{"compound": "monoclinic KCu3Ni3Sc(P2O7)4", "space_group": "P2, No. 3", "method": "HSEsol", "heat of formation [eV per atom]": -2.2}
{"compound": "tetragonal ZrSiSb", "space_group": "P4/nmm, No. 129", "method": "DFT (r2SCAN)", "density ρ [g cm⁻³]": 6.54, "energy relative to competing phases [meV per atom]": 24, "cohesive energy of the solid [eV per atom]": 4.92, "density of states at the Fermi level [per eV per atom]": 0.33}
{"compound": "CsRuIr2As3", "space_group": "C2/m", "method": "DFT (r2SCAN)", "magnetic moment per atom [μB per atom]": 0.0}
{"compound": "Ti2C", "space_group": "R-3m", "method": "DFT (r2SCAN)", "modulus of rigidity [GPa]": 69, "E-modulus [GPa]": 179}
{"compound": "cubic CsZr2V3O12", "space_group": "P213, No. 198", "method": "DFT (r2SCAN)", "volume [Å³/atom]": 18}
{"compound": "Zn3W3O8", "space_group": "R3m", "method": "hybrid DFT (HSE06)", "calculated band gap Eg [eV]": 1.8}
{"compound": "Ba2Sr2Ti2Nb4O13", "space_group": "Fmm2", "system": "(100) surface", "method": "DFT (r2SCAN)", "vacuum work function [eV]": 0.9}
{"compound": "rhombohedral ScNbC2", "space_group": "R-3m, No. 166", "method": "DFT (r2SCAN)", "modulus of rigidity [GPa]": 175, "E-modulus [GPa]": 421}
{"compound": "cubic AgRh2Se4", "space_group": "Fd-3m, No. 227", "method": "r2SCAN+rVV10", "remark": "with most of the surface rearranged", "weighted surface energy of the Wulff shape [J m-2]": 0.91, "equilibrium crystal shape (ECS) flatness": 1, "particle elongation (Gibbs–Wulff construction)": 1, "sphericity of the equilibrium crystal shape": 0.97, "nanoparticle formation energy (size 5 nm) [eV per atom]": -0.275}
{"compound": "BaCu3O4", "space_group": "Cmmm", "system": "(001) surface", "method": "r2SCAN+U+rVV10", "ionization energy [eV]": 2.6}
{"compound": "MgMn2GaSiTe6", "space_group": "P31c", "method": "DFT (r2SCAN)", "maximum magnetic moment on an individual atom [μB]": 4.35, "magnetic polarization J [T]": 0.34, "abs(P(EF)) [%]": 100, "E(lowest non-FM order) − E(FM) [meV per magnetic atom]": 43}
{"compound": "tetragonal LiCu2B3S6", "space_group": "I-42d, No. 122", "method": "r2SCAN+rVV10", "density ρ [g cm⁻³]": 3.52, "energy relative to competing phases [meV per atom]": 10, "cohesive energy of the solid [eV per atom]": 4.55}
{"compound": "Sr3CdB8S16", "space_group": "P222", "method": "DFT (r2SCAN)", "density ρ [g cm⁻³]": 3.05, "cohesive energy of the solid [eV per atom]": 4.63}
{"compound": "tetragonal SrMgTe2", "space_group": "I4/mcm, No. 140", "method": "r2SCAN+rVV10", "donor level depth EC − ED (hydrogenic model) [meV]": 35.0, "hydrogenic donor radius [Å]": 14.2, "static relative permittivity εr screening a point charge": 14.6}
{"compound": "orthorhombic Cs2TiTe3", "space_group": "Cmcm, No. 63", "method": "r2SCAN+rVV10", "magnetic moment per atom [μB per atom]": 0.0}
{"compound": "monoclinic Ca3MoO6", "space_group": "P21/c, No. 14", "system": "neutral oxygen vacancy", "method": "DFT (r2SCAN)", "remark": "unsure", "change in total supercell magnetisation on introducing a vacancy [μB]": 0.00}